When substitutional Cu on the Ag site in Ag<sub>3</sub>NaS<sub>2</sub> (Fd-3m, #227) (1 in 12) is calculated with DFT (r2SCAN), the substitution energy is -0.10 eV.

When substitutional I on the Te site in Cd<sub>5</sub>S<sub>2</sub>Se<sub>2</sub>Te (Cm, #8) (1 in 4) is calculated with optB88-vdW (remark: doubtful: it includes the strain energy of another functional's geometry), the substitution energy is -0.09 eV.

We ran DFT (PBEsol) on substitutional Ta on the Sc site (12-fold site) in MoSc<sub>6</sub>As<sub>2</sub> (P-62m, #189) (1 in 18) and found that its substitution energy is 0.53 eV.

When substitutional Pt on the Ag site (next to 4 Ag and 8 Au) in Ag<sub>3</sub>Au<sub>2</sub> (I4/mmm, #139) (1 in 15) is calculated with vdW-DF-cx (remark: doubtful: it includes the strain energy of another functional's geometry), the substitution energy is 0.23 eV.

When Pb substituting for Sn in AgCu4Sn (F-43m) (1 in 4) is calculated with DFT (PBEsol), the substitution energy is 0.64 eV.

When substitutional I on the Se site in Pd<sub>5</sub>Se<sub>2</sub> (P-1, #2) (1 in 8) is calculated with DFT (r2SCAN), the substitution energy is 1.13 eV.

We ran PET-OMat-S (machine-learned potential) on substitutional Sr on the Ba site in Ruddlesden-Popper dibarium stannate (1 in 10) and found that its substitution energy is -0.04 eV.

When Au substituting for Cu in Ti2CuAl3 (P3m1) (1 in 4) is calculated with DFT (PBEsol), the substitution energy is -0.80 eV.

We ran PET-OMat-S (machine-learned potential) on substitutional Ge on the Al site in SnAlV<sub>6</sub> (Pm-3, #200) (1 in 4) and found that its substitution energy is -0.69 eV.

We ran BLYP on substitutional Ge on the Bi site in BiLi<sub>2</sub>CsBr<sub>6</sub> (R-3, #148) (1 in 4) (remark: doubtful: it includes the strain energy of another functional's geometry) and found that its substitution energy is 1.55 eV.

We ran r2SCAN+rVV10 on substitutional La on the Ba site in ZrSc<sub>2</sub>BaO<sub>6</sub> (Pmn2<sub>1</sub>, #31) (1 in 4) (remark: doubtful: it includes the strain energy of another functional's geometry) and found that its substitution energy is 0.26 eV.

We ran DFT (r2SCAN) on substitutional Mg on the Co site in CoTa<sub>2</sub> (I4/mcm, #140) (1 in 8) and found that its substitution energy is 3.05 eV.

We ran OFR2 on substitutional Se on the Te site (4-fold site) in AgPt<sub>4</sub>Te<sub>8</sub> (I-4m2, #119) (1 in 16) (remark: doubtful: it includes the strain energy of another functional's geometry) and found that its substitution energy is -0.05 eV.

We ran DFT (r2SCAN) on substitutional Al on the In site (site 1 of 2) in monoclinic indium orthovanadate (C2/m, #12) (1 in 4) and found that its substitution energy is -2.85 eV.

When Ca substituting for Sn in L12 Pd3Sn (Pm-3m) (1 in 8) is calculated with AM05 (remark: doubtful: it includes the strain energy of another functional's geometry), the substitution energy is 0.22 eV.

We ran PBEsol+D3(BJ) on substitutional As on the P site in Cd<sub>3</sub>PI<sub>3</sub> (Pm, #6) (1 in 4) (remark: doubtful: it includes the strain energy of another functional's geometry) and found that its substitution energy is 0.08 eV.

When substitutional Ir on the Pb site in PbO<sub>2</sub> (plumbic oxide) (Pnma, #62) (1 in 8) is calculated with DFT (PBEsol), the substitution energy is 0.07 eV.

When substitutional Si on the C site (next to 3 Ta and 3 V) in CrVTaC<sub>2</sub> (R3m, #160) (1 in 14) is calculated with DFT (PBEsol), the substitution energy is 3.40 eV.

When Si substituting for Al (site 2 of 2) in Ga3Al2P2As3 (Cm) (1 in 6) is calculated with DFT (r2SCAN), the substitution energy is 2.20 eV.

We ran PET-OMat-S (machine-learned potential) on Br substituting for S (site 2 of 3) in Pb2SSe (Pm) (1 in 6) and found that its substitution energy is -0.29 eV.

We ran DFT (PBEsol) on Fe substituting for Pt in A15 Mo3Pt (Pm-3n) (1 in 8) and found that its substitution energy is 0.68 eV.

We ran DFT (LDA) on substitutional Bi on the Te site in ordered GeSe<sub>0.5</sub>Te<sub>0.5</sub> (R3m, #160) (1 in 7) (remark: doubtful: it relaxed to a cell whose proportions differ from the given one's by over 8%) and found that its substitution energy is 1.07 eV.

When substitutional In on the Ag site in Cu<sub>4</sub>AgTi<sub>3</sub> (Pmm2, #25) (1 in 4) is calculated with DFT (PBEsol), the substitution energy is -0.13 eV.

We ran hybrid DFT (HSE06) on substitutional Al on the Zn site (site 2 of 3) in Zn<sub>5</sub>Mg<sub>2</sub>Te<sub>7</sub> (Imm2, #44) (1 in 10) (remark: doubtful: it includes the strain energy of another functional's geometry) and found that its substitution energy is 1.61 eV.